{"compound": "YGaAl4N6", "space_group": "Cm", "system": "+1% biaxial strain in the (001) plane", "method": "GGA-PBE", "effective mass of electrons [mₑ]": 0.28}
{"compound": "ordered Cs0.5Rb0.5I", "space_group": "P-3m1", "method": "GGA-PBEsol", "effective mass of electrons [mₑ]": 0.33}
{"compound": "ordered Mg0.75Hg0.25S0.5Se0.5", "space_group": "Cm", "system": "on the lattice of Cd3HgS2Se2", "method": "LDA", "effective mass of electrons [mₑ]": 0.13}
{"compound": "ordered Sn0.25Si0.75O2", "space_group": "Imm2", "method": "mBJ", "effective mass of electrons [mₑ]": 0.41}
{"compound": "InGaO3", "space_group": "Cm", "system": "+1.2% biaxial strain in the (001) plane", "method": "GGA-PBE", "effective mass of electrons [mₑ]": 0.19}
{"compound": "Ca3ZnF8", "space_group": "Cmmm", "method": "GGA-PBE", "effective mass of electrons [mₑ]": 0.62}
{"compound": "ordered PbHf0.5Ti0.5O3", "space_group": "Pmm2", "method": "WC", "remark": "doubtful", "effective mass of electrons [mₑ]": 1.03}
{"compound": "LiPSe2", "space_group": "Cc", "method": "r²SCAN", "remark": "doubtful", "effective mass of electrons [mₑ]": 0.39}
{"compound": "ordered Sn0.5Si0.5O2", "space_group": "P2_1", "method": "r²SCAN", "effective mass of electrons [mₑ]": 0.54}
{"compound": "NaLi2F3", "space_group": "P2/m", "system": "-1% biaxial strain in the (010) plane", "method": "GGA-PBEsol", "effective mass of electrons [mₑ]": 0.72}
{"compound": "ordered MoS0.5Se1.5", "system": "two-dimensional structure", "method": "RPBE", "effective mass of electrons [mₑ]": 0.59}
{"compound": "Sr3Ti2PbO9", "space_group": "P4/mmm", "method": "GGA-PBE", "effective mass of electrons [mₑ]": 0.30}